## gaseous TiCl(OMe)⁻, doublet, anion of: chloro(methoxo)titanium
ωB97M-V//ωB97X-D3(BJ) results
E_elec(S = 3/2) − E_elec(S = 1/2): 0.47 eV

## bare Cu(111) versus methylated amorphous SiO2 (a model of SiOCH), with 2.8 Si-CH3 and 1.4 OH per nm², initial uptake of RuO4 after the inhibitor 1-hexyne (100 Pa; a layer with a one-molecule gap in each cell wherever it stays), precursor at 10 Pa
transition-state theory on rev-vdW-DF2//r2SCAN+rVV10 (no better than guessing on published processes) results
remark: this method missed its lab check on sticking probabilities; first steps on ideal surfaces, not a film's selectivity; one patch of a glass that a learned potential made; the slab may have a lower form; this approach missed its lab check on selectivity; uptake on Cu(111) may be too high; uptake on SiOCH may be too low
log10 of the ratio of the uptake rate on Cu(111) to that on SiOCH at 150 °C: 13.8
log10 of the ratio of the uptake rate on Cu(111) to that on SiOCH at 250 °C: 11.9
log10 of the ratio of the uptake rate on Cu(111) to that on SiOCH at 350 °C: 10.6

## WCl₆ adsorbed on the clean Mo(110) surface, coverage 0.89 per nm², intact
vdW-DF2 results
remark: at best metastable, as a reacted form is lower in r2SCAN+rVV10
d_min(Cl_ads-Mo_surf): 2.57 Å

## α-quartz SiO2 (P3221), interstitial Na, charge 0, spin 1/2, about C1 symmetry, nucleus: O with 2 Si at 1.60 to 1.71 Å and 1 Na at 2.34 Å, 1.71 Å from the atom with the most spin
PBEsol on HSE06 geometries results
remark: this charge is never the stable one
isotropic hyperfine parameter a for ¹⁷O: -28.8 MHz
axial component of the ¹⁷O hyperfine tensor, (A∥ − A_iso)/2: -2.51 MHz
oxygen-17 quadrupole coupling constant (QCC): -5.10 MHz
N↑ − N↓ in the atom's Voronoi cell: 0.022 electrons

## InGaZnO₄ in a low-density amorphous state at 5.24 g/cm³, O atom (neighbours Ga at 1.87 Å (which has 4 O), Zn at 2.04 Å (4 O), In at 2.25 Å (6 O), In at 2.25 Å (5 O); 3.89 Å from the defect) at an O vacancy holding one H (charge -1; as H on metal; the missing O was bonded to 2 In and 2 Zn; nearest metals Zn at 2.1 Å, In at 2.2 Å, In at 2.3 Å, Zn at 2.3 Å and Ga at 3.4 Å)
r²SCAN results
remark: not checked against measurements; a learned potential made the glass; it may ionize in a larger cell; metals trap two of the electrons, and in HSE06 such forms are almost never as stable as charge +1; without the cell's charged background, about 0.2 eV higher per unit of positive charge; with the core hole its sign may differ
initial-state O 1s core-level shift (CLS) from the mean O binding energy in the defect-free film: 0.17 eV
initial-state chemical shift of the O 1s XPS binding energy from the same atom's defect-free value: -0.34 eV

## Hf-doped rutile TiO₂ (1 Hf replacing Ti in 8 formula units), (001) film at 0% biaxial strain, space group C2/m, the ideal rutile cell's axes a ≤ b, single domain at 0 K and fixed strain
r2SCAN+rVV10 with PBEsol's Born charges and ε∞ results
remark: this method missed its lab check; undoped rutile TiO2 comes out much too soft
mean zero-frequency dielectric permittivity ε(0): 199
through-thickness static relative permittivity: 246
static dielectric constant along a: 176
static dielectric tensor component ε_bb: 176
ε_c(0): 246

## Si–O bond scission in aqueous Si(OSiH₃)₂Cl-OSiH₃, a molecular model of SiO₂, by H2O with the aid of H₃PO₄, 3 further explicit waters, etchant at 1 mol/L, associative path
ωB97M-V/SMD//B3LYP-D4 results
remark: this method missed its lab check
electronic energy change on forming the reactant complex from the isolated reactants: -37.4 kJ/mol
electronic energy of the first transition state (Si-O bond formation) relative to the separated reactants: -17.6 kJ/mol
electronic energy of the second saddle point (H transfer) relative to the separated-reactant asymptote: 9.8 kJ/mol
E_elec rel. to isolated reactants (2nd intermediate, adduct): -11.5 kJ/mol
third transition-state electronic energy for 2 hydrogen transfers, referenced to infinitely separated reactants: -3.7 kJ/mol
E_el(INT3, adduct) − E_el(separated reactants): -15.2 kJ/mol

## a-Al₂O₃ on a-In₃GaZn₂O₈, Al atom (bonded to 4 O at 1.74 to 1.82 Å; 4.8 Å from the defect's centre; 0.3 Å into the amorphous In3GaZn2O8 from the interface) at an O vacancy with added NH (charge +3; spin moment 1 μB; 1.0 Å into the amorphous In3GaZn2O8 from the interface) in a stack
HSE06 ΔSCF results
remark: atoms' shifts narrowly missed their lab check; one small model of the interface; the mean of any spin-split line; includes a wider rearrangement of the stack; atoms move off their sites; the frozen core made Al's shifts 12% off in test molecules; includes this model's interface dipole
Al 2p XPS peak shift toward higher binding energy from the average position inside the amorphous Al₂O₃ before the defect is introduced: 0.20 eV

## the reaction SiCl2CH2CHCH2* → CH2CHCH2* + SiCl2* on Ni-terminated δ-Ni2Si(100) (axes b < a < c)
r2SCAN+rVV10//rev-vdW-DF2 results
remark: the same calculation in rev-vdW-DF2 missed its lab check
intrinsic activation energy of the surface step, from the adsorbed reactant: 1.04 eV

## α-AlF3(01-12) at its fivefold site, reaction Al* + 3 F* + Sn(acac)2(g) → Al vacancy + AlF2(acac)(g) + SnF(acac)(g) at a top Al atom (originally bonded to 5 F), 1.92 nm² cell
HSE06-D3(BJ)//r2SCAN+rVV10 results
remark: r2SCAN+rVV10 missed its lab check on which materials etch
total reaction energy per atom removed: 3.81 eV

## non-crystalline In-Ga oxide of metal composition In:Ga = 2:1, O atom (bonded to 4 In; 3.47 Å from the defect) at an O vacancy holding one H (charge +1; as H on metal; the missing O was bonded to 2 In and 1 Ga; nearest metals In at 1.9 Å, In at 2.1 Å, Ga at 2.6 Å, Ga at 3.1 Å and Ga at 3.3 Å)
r²SCAN results
remark: such values missed their lab check; a learned potential made the glass
electric quadrupole coupling constant C_Q of the O-17 nucleus: 1.63 MHz
η (EFG): 0.79

## isolated system of one neutral iodine atom and one neutral barium atom, lowest electronic state found, spin-unrestricted
scalar-relativistic r2SCAN results
net number of unpaired spins at a separation of 1.5 Å: 3
net number of unpaired spins at a separation of 1.6 Å: 3
net number of unpaired spins at a separation of 1.8 Å: 1
net number of unpaired spins at a separation of 2 Å: 1
net number of unpaired spins at a separation of 2.2 Å: 1
net number of unpaired spins at a separation of 2.4 Å: 1